DFT results

GGA-PBEsol predicts that the (11-20) face of rhombohedral ordered GeTe$_{0.5}$Se$_{0.5}$ (R3m, No. 160) (6.1 Å thick) has a conduction band minimum below the vacuum level of 4.3 eV.
MACE-MPA-0 (machine-learned potential) predicts that a two-dimensional (2D) nanosheet of MgGe$_3$O$_4$ has a highest Γ-point phonon frequency of the simulation cell of 576.8 1/cm.
GGA-PBEsol gives the (001) surface of CoNiB2 (P21/m) (5.3 Å film) a near-Fermi-level density of states (DOS, window half-width ≈ 0.2 eV) of 0.650 states/eV per atom.
AM05 gives rhombohedral Ag$_2$TaSbO$_6$ (R-3, No. 148) a polycrystalline transverse sound velocity of 2.885 km/s and a Debye temperature Θ$_D$ from the average sound velocity of 419.4 K.
GGA-PBEsol gives the (110) face of tetragonal ordered Zr$_{0.5}$Ti$_{0.5}$N (P4/mmm, No. 123) (11.0 Å thick) a calculated electronic band gap of 0.0 eV.
HSE predicts that the (100) face of tetragonal BVS$_4$ (I-4, No. 82) (5.1 Å thick) has a conduction band minimum below the vacuum level of 4.8 eV.
PBE+D3(BJ) predicts that trigonal In$_9$Al$_2$GaTe$_3$Se$_9$ (P31m, No. 157) has a mean atomic volume of 29 Å³ per atom.
PET-OMAD-S+D3(BJ) (machine-learned potential) predicts that a two-dimensional (2D) nanosheet of trigonal ScAgP$_2$S$_6$ (P-31c, No. 163) (number of layers: 2) has a cleavage energy of 0.5 J/m^2.